First-principles data

Q: What does r2SCAN+rVV10 give for TaNbTiSnS8 in P-1 (remark: doubtful: it includes the strain energy of another functional's geometry)?
A: The mixing enthalpy with respect to P1̄ Nb₂TiSnS₈ and P1̄ Ta₂TiSnS₈ is -1.871 meV per atom.